[PBE] CoNbO4 (C2/m): computed smallest valence-to-conduction band separation at the same k-point = 0.37 eV
[HSE06] VSbO5 (C2/c, #15): computed smallest valence-to-conduction band separation at the same k-point = 3.49 eV
[HSE06] Li2CuSb (F-43m, #216): computed smallest valence-to-conduction band separation at the same k-point = 1.79 eV, mass density = 5.24 g/cc, ΔE vs. competing phases = -11 meV per atom
[HSE06] KNaO (P-1, #2): computed smallest valence-to-conduction band separation at the same k-point = 3.10 eV
[HSE06] Ag2NbSbO6 (Imma, #74): computed smallest valence-to-conduction band separation at the same k-point = 2.86 eV
[HSE06] LaTiO2N (I2_12_12_1, #24): computed smallest valence-to-conduction band separation at the same k-point = 2.32 eV
[HSE06] Rb2Ge3O7 (R-3, #148): computed smallest valence-to-conduction band separation at the same k-point = 4.88 eV, mass density = 5.01 g/cc
[r2SCANh] SrI2 (Fm-3m, #225): computed smallest valence-to-conduction band separation at the same k-point = 4.15 eV, computed band gap in the presence of spin-orbit coupling = 4.11 eV, mass density = 4.37 g/cc, ΔE vs. competing phases = 53 meV per atom [expt.: SrI2 (Pbca): density = 4.54 g/cm³ (288 to 298 K)]
[HSE06] NbTeI3 (P2/c, #13): computed smallest valence-to-conduction band separation at the same k-point = 1.27 eV
[r2SCAN+rVV10] Li2PbS3 (Cmc2_1, #36): computed smallest valence-to-conduction band separation at the same k-point = 1.60 eV
[HSE06] NaZnB2O4F (P21): computed smallest valence-to-conduction band separation at the same k-point = 5.87 eV
[HSE06] chalcopyrite GaAlAs2: computed smallest valence-to-conduction band separation at the same k-point = 2.09 eV, mass density = 4.46 g/cc, ΔE vs. competing phases = 3 meV per atom